the gas-phase dissociation BH3(SMe2) → BH2(SMe2) + H was studied in ωB97M-V//ωB97X-D3(BJ) (remark: not checked against measurements), where its bond cleavage energy at 0 K equals 4.05 eV. the gas-phase dissociation SiF3(Me-amd) → SiF2(Me-amd) + F (Me-amd: N,N'-dimethylacetamidinato) was studied in PBE0-D3(BJ)//ωB97X-D3(BJ) (remark: not checked against measurements), where its bond cleavage energy at 0 K equals 6.66 eV. PHCl2 → PCl2 + H (gas phase) was studied in PBE0-D3(BJ)//ωB97X-D3(BJ) (remark: not checked against measurements), where its bond cleavage energy at 0 K equals 2.90 eV. Within B2GP-PLYP-D3(BJ)//ωB97X-D3(BJ), Ir(PF3)2 → Ir(PF3) + PF3 (gas phase) (remark: not checked against measurements) is found to have a bond cleavage energy at 0 K of 1.64 eV. Within B2GP-PLYP-D3(BJ)//ωB97X-D3(BJ), the gas-phase dissociation Mo(O)MeCl → MoOCl + CH3 (remark: not checked against measurements) is found to have a bond cleavage energy at 0 K of 2.80 eV. Within r2SCAN-D4//ωB97X-D3(BJ), BOCl2 → BOCl + Cl (gas phase) (remark: not checked against measurements) is found to have a bond cleavage energy at 0 K of 1.38 eV. Within r2SCAN-D4//ωB97X-D3(BJ), the gas-phase dissociation BH2(OEt) → BH2 + OEt (remark: not checked against measurements; a structure keeps a stray imaginary mode) is found to have a bond cleavage energy at 0 K of 5.65 eV. the gas-phase dissociation GaH2(SMe) → GaH2 + SMe was studied in r2SCAN-D4//ωB97X-D3(BJ) (remark: not checked against measurements), where its bond cleavage energy at 0 K equals 3.46 eV. Al(O2CH)3 → Al(O2CH)2 + O2CH (gas phase) was studied in r2SCAN-D4//ωB97X-D3(BJ) (remark: not checked against measurements), where its bond cleavage energy at 0 K equals 5.65 eV. the gas-phase dissociation Co(OMe)2 → Co(OMe) + OCH3 was studied in ωB97M-V//ωB97X-D3(BJ) (remark: not checked against measurements; unsure, as CCSD(T) disagrees; a ground state's spin is unsure; spin-contaminated), where its bond cleavage energy at 0 K equals 3.78 eV. InCl3(NH3) → InCl3 + NH3 (gas phase) was studied in PBE0-D3(BJ)//ωB97X-D3(BJ) (remark: not checked against measurements), where its bond cleavage energy at 0 K equals 1.22 eV. Al(OH)3 → Al(OH)2 + OH (gas phase) was studied in ωB97M-V//ωB97X-D3(BJ) (remark: not checked against measurements), where its bond cleavage energy at 0 K equals 5.56 eV. Within r2SCAN-D4//ωB97X-D3(BJ), ZrF4(PH3) → ZrF3(PH3) + F (gas phase) (remark: not checked against measurements) is found to have a bond cleavage energy at 0 K of 6.65 eV. the gas-phase dissociation GeHMe3 → GeHMe2 + CH3 was studied in ωB97M-V//ωB97X-D3(BJ) (remark: not checked against measurements), where its bond cleavage energy at 0 K equals 3.39 eV. the gas-phase dissociation WCl2Br → WClBr + Cl was studied in B2GP-PLYP-D3(BJ)//ωB97X-D3(BJ) (remark: not checked against measurements; a ground state's spin is unsure), where its bond cleavage energy at 0 K equals 4.50 eV. Within r2SCAN-D4//ωB97X-D3(BJ), the gas-phase dissociation RhCp(CO)(SMe2) → Rh(CO)(SMe2) + Cp (remark: not checked against measurements) is found to have a bond cleavage energy at 0 K of 3.44 eV.